With DFT (r2SCAN), we obtain for ThBaK₂O₄ (P2/m) an energy separation ΔE to the next valence band of 0.20 eV.
Calculations on Fr2AgBiF6 (Fm-3m) with DFT (r2SCAN) yield an energy separation ΔE to the next valence band of 0.50 eV.
Calculations on TaKN₂ (I-42d) with DFT (r2SCAN) yield an energy separation ΔE to the next valence band of 0.00 eV.
Calculations on PmFrSe₂ (R-3m) with r²SCAN+rVV10 yield an energy separation ΔE to the next valence band of 0.00 eV.
Calculations on LiPaAsN (P4/nmm) with DFT (r2SCAN) yield an energy separation ΔE to the next valence band of 0.00 eV.
Calculations on C₁₆H₁₁BrO₂ (P-1) with r²SCAN+rVV10 yield an energy separation ΔE to the next valence band of 0.37 eV.
With DFT (r2SCAN), we obtain for ordered Sr₀.₅Ca₀.₅O (P4/mmm) an energy separation ΔE to the next valence band of 0.00 eV.
With r²SCAN+rVV10, we obtain for Ag₂TeSe₂S (Cc) an energy separation ΔE to the next valence band of 0.04 eV.
With DFT (r2SCAN), we obtain for Ag₉Ge₂O₁₁N (P1) an energy separation ΔE to the next valence band of 0.06 eV.
Calculations on Ga3AlP4 (P-43m) with DFT (r2SCAN) yield an energy separation ΔE to the next valence band of 0.00 eV.
Calculations on VRb₃O₃S (R3c) with r²SCAN+rVV10 yield an energy separation ΔE to the next valence band of 0.00 eV.
Calculations on NbTaSnO₆ (P-31c) with DFT (r2SCAN) yield an energy separation ΔE to the next valence band of 1.12 eV.
With r²SCAN+rVV10, we obtain for C₆H₇Br₂NO (P2₁/c) an energy separation ΔE to the next valence band of 0.09 eV.
Calculations on Rb2AuTaS4 (Fddd) with r²SCAN+rVV10 yield an energy separation ΔE to the next valence band of 0.34 eV.
With DFT (r2SCAN), we obtain for Sm₃TbP₄O₁₆ (Cm) an energy separation ΔE to the next valence band of 0.02 eV.
With DFT (r2SCAN), we obtain for NaRbSO₄ (P2₁/m) an energy separation ΔE to the next valence band of 0.02 eV.
Calculations on Bi₂Ba₄O (P2₁/m) with r²SCAN+rVV10 yield an energy separation ΔE to the next valence band of 0.00 eV.
With r²SCAN+rVV10, we obtain for Tl2ZnCl4 (P21/m) an energy separation ΔE to the next valence band of 0.04 eV.
With r²SCAN+rVV10, we obtain for Tl₅RbBr₆ (C2/m) an energy separation ΔE to the next valence band of 0.20 eV.
With DFT (r2SCAN), we obtain for half-Heusler CoTiAs (F-43m) an energy separation ΔE to the next valence band of 0.00 eV.
Calculations on AlGaCa₂O₅ (Ima2) with DFT (r2SCAN) yield an energy separation ΔE to the next valence band of 0.43 eV.
With DFT (r2SCAN), we obtain for IrRhSrP₂ (P3₂21) an energy separation ΔE to the next valence band of 0.18 eV.
Calculations on Au₂CaO₄ (I4₁/a) with DFT (r2SCAN) yield an energy separation ΔE to the next valence band of 0.00 eV.
With DFT (r2SCAN), we obtain for PrLa₂K₃O₆ (C2/m) an energy separation ΔE to the next valence band of 0.00 eV.